First-principles data

V5S8 (pentavanadium octasulfide) (C2/m), Cl_V (site 3 of 3), 1 of 10 replaced; r2SCAN; a: 11.09 Å; cell length b: 7.007 Å; c: 8.032 Å; mean dopant–neighbour distance over the 6 closest atoms: 2.851 Å; volume change per atom: 5.595 %
Ti3TaC2 (R-3m); r2SCAN; a: 6.191 Å; c: 14.50 Å
ordered Sn0.25Si0.25Ge0.5 (Pmm2), P_Ge (site 3 of 6), 1 of 16 replaced; r2SCAN; a: 4.154 Å; cell length b: 8.237 Å; c: 11.61 Å; mean dopant–neighbour distance over the 4 closest atoms: 2.540 Å; volume change per atom: -0.141 %
IrAl3 (P6_3/mmc), Cd_Ir, 25% Cd doping; r2SCAN; a: 4.231 Å; c: 8.756 Å; volume change per atom: 11.00 %
ScPdIn5 (P4/mmm); r2SCAN; a: 4.644 Å; c: 7.240 Å
YTaN2 (Pnma); r2SCAN; a: 5.652 Å; cell length b: 3.226 Å; c: 11.01 Å
ZrMn6Ge6 (P6/mmm), Ga_Ge (site 2 of 3), 16.7% Ga doping; PBEsol; a: 5.033 Å; c: 8.068 Å; mean dopant–neighbour distance over the 6 closest atoms: 2.508 Å; volume change per atom: 0.151 %
In3Al3NP5 (P3m1), Ga_Al (site 1 of 3), 1 of 9 replaced; r2SCAN; a: 3.911 Å; c: 19.27 Å; mean dopant–neighbour distance over the 4 closest atoms: 2.380 Å; volume change per atom: -0.044 %
Ti2NbMo3N6 (R3), As substituting for N (site 1 of 2), 1 in 24; r2SCAN; a: 5.025 Å; c: 16.97 Å; mean dopant–neighbour distance over the 6 closest atoms: 2.378 Å; volume change per atom: 3.189 %
Nb3S4 (P63/m); PBEsol; a: 9.538 Å; c: 3.341 Å; vs observed: a = 9.581, c = 3.375 Å (hexagonal)
Cd2HgZn3Se6 (Cm); HSE06; a: 15.51 Å; cell length b: 4.174 Å; c: 10.02 Å
ZrNiB4 (Cmmm); r2SCAN; a: 7.128 Å; cell length b: 9.119 Å; c: 3.273 Å
SrSnTeO6 (P312), In_Sn, 1 of 6 replaced; r2SCAN; a: 5.336 Å; c: 5.354 Å; mean dopant–neighbour distance over the 6 closest atoms: 2.144 Å; volume change per atom: 0.417 %
BaGaSnSb3 (P21/m); r2SCAN; a: 9.251 Å; cell length b: 4.516 Å; c: 9.711 Å
TiW (I4/mmm); r2SCAN; a: 4.500 Å; c: 12.80 Å
Ca2Cu3ZnGa4 (P-4m2); r2SCAN; a: 4.170 Å; c: 10.18 Å